Computed values

Compound  Functional  Static εr  measured
diamond cubic silicon  HSE06+D3  11.1  static permittivity 11.7 (diamond)